* Al0.5Ga0.5N/In0.25Al0.75N on GaN(0001): HSE06 + spin-orbit coupling (remark: the electron barrier from the first layer into the second missed its lab check) CBO (In0.25Al0.75N relative to Al0.5Ga0.5N) -0.545 eV
* PaSrK2Te4 (P2/m): r2SCAN+rVV10 computed electronic band gap 0.81 eV
* InGaP2(110) with a Ti overlayer: r2SCAN with HSE06 band edges (remark: this method failed a lab check: a barrier's change between two contacts on one III–V crystal; this method failed a lab check: a barrier's change between two nitrides or other such compounds on Si or Ge) n-type Schottky barrier 0.86 eV, p-type Schottky barrier 0.87 eV
* Sr3CaMn2O5S2 (I-4m2): r2SCAN + spin-orbit coupling m_orb(Mn) for M ∥ [1 −1 0] -0.001 μB
* WLu2O6 (P2/c), tungsten antisite on the lutetium site, site 4g at 0.3 0.32 0.92: r2SCAN with HSE06 band edges (remark: further charges may be stable) 300 K emission peak width (FWHM) for capture of a VBM hole by the +2 charge state 0.66 eV
* AgMgBa4 (P4/mmm): DFT-r2SCAN electric field gradient V_zz at Mg 0.07 ×10²¹ V/m², magnitude of the Mg quadrupole coupling constant 0.325 MHz, frequency of the uppermost Mg NQR line 0.097 MHz, electric field gradient V_zz at Ag 1.33 ×10²¹ V/m²
* SrAgRu2O8 (C2/m): DFT-r2SCAN spin wave stiffness parameter D_sw 144 meV Å², A_ex 0.88 pJ/m
* FrPoF6 (R-3m): DFT-r2SCAN magnetic moment per atom 0.00 Bohr magnetons per atom